{"formula": "glassy Se0.72Sn0.14Te0.09As0.05", "xc": "r2SCAN+rVV10", "remark": "a learned potential made the glass", "electronic dielectric constant εel": 8.80, "static dielectric constant": 13.0}
{"formula": "glassy La0.8Zr0.13Hf0.07Ox", "xc": "r2SCAN+rVV10", "remark": "a learned potential made the glass", "electronic dielectric constant εel": 4.38, "static dielectric constant": 27.3}
{"formula": "glassy Se0.86P0.14", "xc": "r2SCAN+rVV10", "remark": "a learned potential made the glass", "electronic dielectric constant εel": 7.59, "static dielectric constant": 10.5}
{"formula": "glassy Ta0.45Te0.55O2.23", "xc": "r2SCAN+rVV10", "remark": "a learned potential made the glass", "electronic dielectric constant εel": 4.35, "static dielectric constant": 21.9}
{"formula": "glassy Ta0.74Ti0.26O2.37", "xc": "r2SCAN+rVV10", "remark": "a learned potential made the glass", "electronic dielectric constant εel": 4.69, "static dielectric constant": 23.1}
{"formula": "glassy SiBNH (atomic ratio Si:B:N:H = 10:52:15:23, 2.345 g/cm3)", "xc": "r2SCAN+rVV10", "remark": "a learned potential made the glass", "electronic dielectric constant εel": 8.37, "static dielectric constant": 11.9}
{"formula": "amorphous Si89Zr11 oxynitride with 40% N", "xc": "r2SCAN+rVV10", "remark": "a learned potential made the glass", "electronic dielectric constant εel": 3.23, "static dielectric constant": 7.19}
{"formula": "glassy silicon magnesium oxynitride (Si0.84Mg0.16O0.754N0.724)", "xc": "r2SCAN+rVV10", "remark": "a learned potential made the glass", "electronic dielectric constant εel": 3.17, "static dielectric constant": 7.46}